First-principles data

r²SCAN run on CaPtP (P63/mmc) finished: formation energy = -1.26 eV per atom
GGA-PBEsol run on MgGa2GeN4 (I-42m) finished: formation energy = -0.61 eV per atom
r²SCAN+rVV10 run on Rb2PtTe2 (C2/m), point defect Bi_Pt, substitution level 1/7 (remark: doubtful: it includes the strain energy of another functional's geometry) finished: substitution energy = 1.11 eV
GGA-PBEsol run on Ba3Sr3Mg2 (010) surface (Immm), t_film = 8.9 Å finished: work function = 2.55 eV
PBEsol+DMFT run on LaCo2AsN (Cmcm) finished: largest lasting moment of a d shell in the paramagnet = 0.516 μB, largest instantaneous moment of a d shell = 1.556 μB, mass enhancement of the quasiparticles = 1.752
HISS run on Pt3Cu2 (P-3m1) finished: density of states within about 0.2 eV of the Fermi level = 0.414 states/eV per atom
HSE run on YPd4Au3 (Pmma), point defect Pt_Au (site 2 of 3), substitution level 1/12 finished: density of states within about 0.4 eV of the Fermi level = 0.257 states/eV per atom
rVV10 run on Ge3BiGaTe6 (Cm), neutral point defect V_Te (site 2 of 6), vs. pure elements, 33 atoms/cell finished: formation energy = 0.95 eV
r²SCAN+SOC run on SrAg6Sn2 (P4/mmm) finished: density of states within about 0.4 eV of the Fermi level = 0.279 states/eV per atom
r²SCAN-L run on Ga2BAs2Sb (Imm2) (remark: doubtful: it includes the strain energy of another functional's geometry) finished: formation energy = -0.14 eV per atom
PET-OMAD-S (machine-learned potential) run on TiRh5 (Cmmm) finished: formation energy = -0.41 eV per atom
GGA-PBEsol run on ScGaO3 (P63/mmc) finished: lattice constant a = 3.298 Å, lattice constant c = 12.22 Å, density = 4.693 g/cm³, mean distance to the nearest neighbour = 2.031 Å, shortest distance between two atoms = 1.904 Å
optB88-vdW run on Hf3MoRu2 (P4/mmm), (110) surface, 4.5 Å film (remark: doubtful: it includes the strain energy of another functional's geometry) finished: surface energy = 2.28 J/m²
GGA-PBEsol run on FeRh4AuGa2 (P4/mmm), neutral point defect Fe_Au, 32-atom supercell finished: mean outward shift of the defect site's first shell of neighbours = -0.050 Å, largest shift of a host atom = 0.082 Å
HSE run on Sr2AsI (11-20) surface (R-3m), t_film = 13.7 Å finished: mean distance to the nearest neighbour = 3.121 Å, distance between the film's outermost nuclei = 11.49 Å, shortest distance between two atoms = 2.953 Å
BEEF-vdW run on BaMg3La2 (P4/mmm) finished: theoretical band gap = 0.00 eV